DFT results

1. amorphous La47Ti30Hf15Si8 oxide: DFT-r2SCAN (remark: a learned potential made the glass) total dielectric constant (electronic + ionic) 20.8
2. a-Ge40Sb10Si7Se43: r2SCAN+D3 (remark: a learned potential made the glass) formation energy per atom -0.0988 eV/atom
3. a-Ge30Se70: r2SCAN with HSE06's shift (remark: a learned potential made the glass; this method failed a lab check: Tauc gap, between like materials) theoretical optical gap E_opt from Tauc extrapolation 1.70 eV
4. amorphous Si81Mg19 oxynitride with 77% N: r2SCAN+rVV10 (remark: a learned potential made the glass) density ρ 2.932 g cm⁻³, Young's modulus of elasticity 201 GPa, average cation CN 4.09, avg. bond length 1.802 Å, formation energy per atom -1.50 eV/atom
5. a-Hf0.91Zr0.09O1.797N0.135: DFT-r2SCAN (remark: a learned potential made the glass) total dielectric constant (electronic + ionic) 20.6
6. amorphous 37.9Al2O3-57.1SiO2-5B2O3 (mol%): r2SCAN with HSE06's shift (remark: a learned potential made the glass) theoretical optical gap E_opt from Tauc extrapolation 6.27 eV, n (λ = 633 nm) 1.560
7. amorphous 64.7ZrO2-19.7HfO2-9.8La2O3-5.8Y2O3 (mol%): r2SCAN with HSE06's shift (remark: a learned potential made the glass) theoretical optical gap E_opt from Tauc extrapolation 5.17 eV, n (λ = 633 nm) 2.129
8. amorphous 49.6Ta2O5-42.5TiO2-7.9Nb2O5 (mol%): DFT-r2SCAN (remark: a learned potential made the glass) total dielectric constant (electronic + ionic) 21.4
9. a-Sb18Ge15Se67: r2SCAN with HSE06's shift (remark: a learned potential made the glass; this method failed a lab check: Tauc gap, between like materials) theoretical optical gap E_opt from Tauc extrapolation 1.62 eV
10. amorphous 60Al2O3-40HfO2 (mol%): r2SCAN+rVV10 (remark: a learned potential made the glass) density ρ 5.107 g cm⁻³, Young's modulus of elasticity 156 GPa, average cation CN 5.05, avg. bond length 1.904 Å, formation energy per atom -3.36 eV/atom
11. amorphous Hf78Sc17Si5 oxide: r2SCAN with HSE06's shift (remark: a learned potential made the glass) theoretical optical gap E_opt from Tauc extrapolation 5.52 eV, n (λ = 633 nm) 2.074
12. a-Si0.89Y0.11O0.564N0.921: r2SCAN with HSE06's shift (remark: a learned potential made the glass) theoretical optical gap E_opt from Tauc extrapolation 4.66 eV, n (λ = 633 nm) 1.886